crystal	symmetry	system	method	density of states within about 0.2 eV of the Fermi level [states/eV per atom]
Mg5Hf3	P4/mmm	(110) surface, 6.6 Å film	MS0	0.923